PW91 gives W3MoSi8 (space group Cmmm) (remark: doubtful: it includes the strain energy of another functional's geometry) a formation energy per atom of -0.33 eV per atom.

MS2 predicts that the indium(III) antimonide-I(110) surface (11.5 Å film) has a computed energy gap of 0.67 eV. In the lab, bulk InSb (F-43m) shows a band gap of 0.17 eV (298 K, direct).

PBE predicts that the VWN2(100) surface (space group Imm2) (5.7 Å film) has a γ_surf of 2.57 J/m^2.

r2SCAN predicts that the point defect Vac_Ga^× in In2GaP3 (space group P3m1) (24-atom cell, from the pure elements) (remark: doubtful) has an E_f of 4.52 eV.